compound; symmetry; system; theory; remark; result
beta-Ga2O3; C2/m; C on O's site, charge +4, on the O site with 3 Ga at 1.84 to 1.94 Å; r²SCAN; such values missed their lab check; "initial-state O 1s core-level binding-energy shift relative to the perfect crystal (single atom 1.6 Å from the defect center, lower value of the 2 inequivalent sites at that distance) 2.61 eV; initial-state O 1s core-level shift (CLS, binding-energy scale) from pristine bulk for one atom in the shell 1.6 Å from the defect center, higher in value of the shell's 2 site classes 3.54 eV; initial-state ΔBE(O 1s) vs. defect-free crystal (single atom at r = 2.5 Å from defect center) 3.62 eV; initial-state ΔBE(O 1s) vs. defect-free crystal (single atom at r = 2.8 Å from defect center) 1.15 eV; initial-state contribution to the O 1s XPS binding-energy shift from the pristine crystal, averaged over 2 atoms 3.1 Å from the defect centre 1.46 eV; initial-state ΔBE(O 1s) vs. defect-free crystal (single atom at r = 3.4 Å from defect center) 1.90 eV"
interstitial H in amorphous In-Ga-Zn oxide (In:Ga:Zn = 3:1:1); -; 168-atom sample no. 1, Fermi level at the conduction band minimum, against ½H2; HISS; "a learned potential made the glass; not checked against measurements"; "formation energy at the most stable site in charge state +1 -1.00 eV; energy of formation at the most favourable site (charge -1, only the hydride included at -1) 0.65 eV"
one Ti atom on a free-standing octahedral (1T) PtSe2 monolayer missing one Se atom from the upper face and a nearest Se atom from the lower face; -; -; r2SCAN+rVV10; "this method missed its lab check; a lower state that displaces an atom of the sheet isn't counted"; "E_sheet + E_free atom − E_sheet+atom at the most stable site 6.43 eV; relative energy of the deepest site (zero: Ti atom in its bulk) -1.56 eV"
ligand-exchange pathway from TiI4 + TiCl4 to TiClI3 + TiCl3I in the gas phase; -; -; transition-state theory with Eckart tunneling on ωB97M-V//ωB97X-D3(BJ); not checked against measurements; "log10 per-collision reaction probability (HPL, 100 °C) -7.8; log10 per-collision reaction probability (HPL, 200 °C) -7.4; log10 per-collision reaction probability (HPL, 300 °C) -7.0; log10 per-collision reaction probability (HPL, 400 °C) -6.8"
AlH3Cl adsorbed on W(110); -; -; rev-vdW-DF2; -; "net QTAIM charge on the adsorbate -0.46 e; ΔΦ_ads at an area of 1.14 nm² per adsorbate 0.49 eV; top harmonic vibrational frequency of the adsorbed species 1614 cm^-1"
substitutional O at the N site in an amorphous Al2O3 stack between TiN(001) electrodes with 5.2 extra O/nm²; -; in the electrode, 4.3 Å from interface 1, coordinated by 6 Ti, 8.6×10¹³ cm⁻²; r²SCAN; one site in one model; "d(O–Ti), shortest bond of the O atom 2.17 Å; Bader partial charge of O -1.47 e"
amorphous Al2O3; -; reaction Al-O + H2 → Al-H + H-O of one molecule with one Al-O bond, at one 1.72 Å bond picked for a low transition state, with the attacked Al bonded to 4 O, and the leaving O to 3 Al at angles of 127° and 148° to the bond, in the product; r2SCAN+rVV10; "a learned potential made the glass; other bonds change too; the attacked bond doesn't fully break"; "distance of the departing oxygen atom from the attacked aluminum atom 1.75 Å; d(Al–H) between the attacked atom and the attacking atom from the molecule 1.78 Å; d(H_attacking–H_transferred) 2.98 Å; distance between the leaving-group oxygen and the transferring hydrogen 0.97 Å"
antifluorite Rh2P; -; J ∥ [110] on (001), single crystal, Fuchs-Sondheimer-type diffuse surfaces with p = 0; r2SCAN + a Boltzmann size-effect model; "not checked against measurements; its bulk resistivity comes from a calculation that missed its lab check"; "square-wire resistivity at 295 K and 5 nm linewidth 23.9 μΩ·cm; square-wire resistivity at 295 K and 10 nm linewidth 13.8 μΩ·cm; square-wire resistivity at 295 K and 20 nm linewidth 8.67 μΩ·cm"
three-step thermal Mo ALD on Mo(110) (molybdocene dihydride, then NH3, then H2); -; doses: 10 Pa for 2 s then 100 Pa for 10 s then 100 Pa for 10 s, with 5 s purges; a mean-field microkinetic model on rev-vdW-DF2 (worse than guessing on published processes); "this model missed its lab check; the model has no sink for the precursor's carbon, so any that stays limits growth; no growth of Mo, with solid MoC favoured; that may be false, as this functional puts deposition too far uphill"; "net areal density of Mo atoms added per cycle at 100 °C 0.00 atoms/nm²; net areal density of Mo atoms added per cycle at 200 °C 0.00 atoms/nm²; net areal density of Mo atoms added per cycle at 300 °C 0.00 atoms/nm²; net areal density of Mo atoms added per cycle at 400 °C 0.033 atoms/nm²"
a-InGaZnO (In:Ga:Zn = 2:1:1); -; "In atom (bonded to 5 O; 3.77 Å from the defect) at an O vacancy (charge 0; the missing O was bonded to 1 In, 1 Ga and 1 Zn; nearest metals Ga at 1.4 Å, In at 1.8 Å, Zn at 2.0 Å, In at 3.6 Å and In at 3.8 Å)"; HSE06 on r2SCAN geometries; "such values missed their lab check, which had only other elements; a learned potential made the glass"; QCC C_Q for In-115 -217 MHz
low-density amorphous InGaZnO4 (5.53 g/cm³); -; "Zn atom (neighbours O at 1.91, 2.01, 2.02 and 2.12 Å; H at 1.79 Å; nearest metal In at 3.04 Å; 1.79 Å from the defect) at interstitial H (charge 0; as H on metal; nearest metals Zn at 1.8 Å, Zn at 1.8 Å, Zn at 3.4 Å, Zn at 3.4 Å and Ga at 3.5 Å)"; LAK on r2SCAN geometries; "a learned potential made the glass; this form is never the stable one in HSE06"; "site-projected s spin magnetisation (PAW sphere) -0.011 electrons; p-orbital spin population in the atom's PAW sphere 0.004 electrons; on-site d spin population (PAW sphere) 0.073 electrons"
homogeneous gas reaction ScBr3 + SiH3 → ScBr2 + SiH3Br (abstraction route); -; -; transition-state theory with Eckart tunneling on CCSD(T)//ωB97X-D3(BJ); "not checked against measurements; in ωB97M-V at 300 °C it's limited by the products' separation, so only an upper bound; overstated, as the saddle lies below the reactants; its basis overbinds saddles with such heavy atoms, so the barrier is probably too low"; "log10 of the high-pressure-limit rate constant (cm³ molecule⁻¹ s⁻¹) at 100 °C -18.2; log10 of the high-pressure-limit rate constant (cm³ molecule⁻¹ s⁻¹) at 200 °C -16.4; log10 of the high-pressure-limit rate constant (cm³ molecule⁻¹ s⁻¹) at 300 °C -15.1; log10 of the high-pressure-limit rate constant (cm³ molecule⁻¹ s⁻¹) at 400 °C -14.3"
amorphous In-Ga oxide (In:Ga = 2:1); -; In atom (bonded to 6 O at 2.06 to 2.35 Å), defect-free, quenched sample 2; r²SCAN; "such values missed their lab check, which had only other elements; a learned potential made the glass"; "QCC C_Q for In-115 109 MHz; asymmetry parameter η of the electric field gradient tensor 0.64"
RhAl; Pm-3m; (110) surface; RPBE//rev-vdW-DF2; not checked against measurements; surface energy γ 1.58 J/m2
Co2YB2; I4/mmm, No. 139; -; RPBE; not checked against measurements; "aa component of the squared intraband plasma frequency, (ħω_p,aa)² 14.0 eV²; (ħω_p,c)² 25.1 eV²"
bilayer of α-In2Se3-type Ga2S3 (fourfold side down) sliding from AbBcA BaAcB to AbBcA CbBaC stacking; -; registry given bottom first, anions in caps; rev-vdW-DF2; not checked against measurements; "lattice parameter fixed to that of the isolated monolayer 3.616 Å; change in the vacuum-to-vacuum electric potential difference, top minus bottom -41.0 mV; switchable 2D polarisation (half the magnitude of the change in vertical dipole per unit area) 0.182 pC/m"
TiN; Fm-3m, No. 225; interstitial Cu (Cu_i) diffusion; HSE06 on r2SCAN geometries; "not checked against measurements; a hybrid on so coarse a k-mesh is unreliable in a metal"; 3D migration barrier 1.11 eV
P on Si's site with added H near the interface of HfO2/SiO2 on Si0.75Ge0.25(001) strained to Si; -; 3.1 Å below interface 1 on the Si0.75Ge0.25 side, top SiO2/Si0.75Ge0.25(001) interface; r²SCAN; "one site in one model; the passivant doesn't stay bonded at the defect; this method missed its lab check"; "equilibrium Si-H bond length, charge state 0 1.552 Å; harmonic Si-H stretching-mode wavenumber (q = 0) 1774 cm^-1; Si-H stretching-mode wavenumber including anharmonicity, charge state 0 1678 cm^-1; harmonic vibrational frequency of the Si-D stretch, charge 0 1276 cm^-1; anharmonic Si-D stretch wavenumber at charge state 0 1226 cm^-1"
a free-standing (011) film of 8 cation layers cut from polar orthorhombic (Pca21) HfO2; -; polar axis c, with 1 × (O replaced by 2 Cl) on each face per 37 Å² cell; r2SCAN+rVV10; "not checked against measurements; it may have no barrier to the lower form; only metastable"; cation interlayer distance d_7,8, counted from the positive polar face 1.484 Å
anatase TiO2 with 2 Gd for Ti and 1 O vacancy in 16 formula units; -; lowest arrangement found, stress-free, space group P1, the ideal anatase cell's axes a ≤ b; DFT-LDA; "the same calculation in PBEsol on the r2SCAN+rVV10 structure missed its lab check; the anatase cell is probably only metastable"; "ε∞,aa 5.94; ε^∞_bb 6.17; ε∞ along c 5.57"
amorphous In-Ga-Zn oxide (In:Ga:Zn = 5:1:6); -; "O atom (neighbours Zn at 1.95 Å (which has 4 O), Zn at 1.99 Å (4 O), Zn at 2.11 Å (5 O), In at 2.16 Å (6 O); 3.24 Å from the defect) at an O vacancy holding one H (charge +1; as H on metal; the missing O was bonded to 2 In and 2 Zn; nearest metals Zn at 2.2 Å, In at 2.2 Å, Zn at 2.6 Å, Zn at 2.6 Å and In at 2.7 Å)"; LAK on r2SCAN geometries; "such values missed their lab check; a learned potential made the glass"; "¹⁷O quadrupole coupling C_Q (eQV_zz/h) 3.22 MHz; asymmetry parameter η of the electric field gradient tensor 0.61"
gas-phase reaction SnCl2(NH3)⁻ (weakly bound complex) → SnCl(NH3) + Cl⁻; -; -; ωB97M-V//ωB97X-D3(BJ); not checked against measurements; E_diss at 0 K 1.54 eV
MoSi2; I4/mmm; Ti on Mo's site; RPBE on r2SCAN geometries; "not checked against measurements; may not be converged with the cell's size"; defect formation energy of dissolved Ti, chemical potentials fixed by bulk Ti and bulk Mo 0.34 eV
MgO; Fm-3m; Ti on Mg's site, charge +2, no free-carrier scattering, 1e20 defects/cm³; r2SCAN + T-matrix and Boltzmann transport; "this method missed its lab check on dopants that give free carriers; the defect's scattering is probably a little low"; "drop in κ_lat at T = 300 K 17 %; excess thermal resistivity at 300 K 3.9 m K/kW"